Simulation summary

Task: estimate the HSE06+D3(BJ) result for a 2D form of monoclinic Hf3ScTe8 [C2/m, #12] (1-layer).
Answer: electronic density of states near the Fermi level (within about 0.2 eV) 0.163 states/eV per atom

Task: estimate the vdW-DF-cx result for the (11-20) surface of SrCu3 [R-3m] (8.3 Å film).
Answer: surface energy γ 1.33 J/m^2

Q: What does MACE-MPA-0 (machine-learned potential) give for a (0 0 1) slab of tetragonal NiIrMo2Ge2 [P-4m2, #115] (6.3 Å thick film)?
A: The surface energy γ is 1.73 J/m^2.

Q: What does rev-vdW-DF2 give for a neutral Ta vacancy (site 3 of 3) in monoclinic MoTa3As3P [Cm, #8] (calculated in a cell of 24 atoms)?
A: The electronic density of states near the Fermi level (within about 0.4 eV) is 0.368 states/eV per atom.

Q: What does GGA-PBEsol give for monoclinic Au6CsFrSe4 [C2/m, #12]?
A: The aggregate shear-wave velocity VS is 0.829 km s⁻¹ and the θD from elastic constants is 88.75 K.

Q: What does r²SCAN give for a neutral Ru vacancy in monoclinic RuMgLi2O4 [P2/m, #10] (supercell size: 32 atoms, reference: pure elements)?
A: The E_f is 3.56 eV.

Task: estimate the PET-MAD-S 1.6 (machine-learned potential) result for Cl at the Se position (site 2 of 2) in orthorhombic La4SbSe3 [Pmmm, #47] (1 in every 12 substituted).
Answer: ΔE_sub 0.87 eV

Q: What does GGA-PBEsol give for a (0 1 0) slab of monoclinic MoAs2 [C2/m, #12] (8.2 Å thick film)?
A: The electronic density of states near the Fermi level (within about 0.2 eV) is 0.586 states/eV per atom.